## Ga$_6$TeSe$_2$S$_3$, freestanding sheet, uniaxial strain of -1.6% parallel to the shortest primitive vector
DFT-PBEsol results
m$_e$*: 0.19 m_0

## WTiO$_5$ [No. 107]
DFT (LDA) results
remark: doubtful
m$_e$*: 0.36 m_0

## MoWSe$_4$ [No. 187], -0.8% equibiaxial strain in (0001)
TASK results
m$_e$*: 0.50 m_0

## RbLiTa2O6 [R32]
DFT-PBEsol results
m$_e$*: 0.46 m_0

## ScLuTa2O8 [P2], +3% uniaxial strain along [001]
DFT-PBE results
remark: doubtful
m$_e$*: 2.62 m_0

## H$_2$Se [No. 102]
r2SCAN+D3(BJ) results
m$_e$*: 0.30 m_0

## Sc$_2$YLaO$_6$ [No. 6]
SCAN results
remark: doubtful
m$_e$*: 1.10 m_0

## Al$_2$LuLaO$_6$ [No. 121], uniaxial [110] strain of +2%
DFT-PBEsol results
m$_e$*: 0.74 m_0

## TiSnPb$_2$O$_6$ [No. 14], +3% equibiaxial strain in (001), other strain components zero
DFT-PBEsol results
m$_e$*: 0.47 m_0

## GaAl$_2$Y$_3$O$_9$ [No. 164]
DFT-PBE results
m$_e$*: 0.48 m_0

## AlScGaInO$_6$ [No. 8], +2.4% equibiaxial strain in (001), other strain components zero
DFT-r2SCAN results
m$_e$*: 0.35 m_0

## TaBiPb$_2$O$_6$ [No. 148]
LAK results
m$_e$*: 0.62 m_0

## Al$_2$O$_3$ [No. 58], at 4 GPa
DFT-PBE results
m$_e$*: 0.42 m_0

## PbCdS2 [P3m1], at 3 GPa
DFT-PBE results
m$_e$*: 0.40 m_0

## CsAu3O2 [P-3m1], -2.25% biaxial strain in the (10-10) plane
vdW-DF-cx results
remark: doubtful: it relaxed to a cell whose proportions differ from the given one's by over 8%
m$_e$*: 0.64 m_0

## AlScLa$_2$O$_6$ [No. 123]
AM05 results
m$_e$*: 0.54 m_0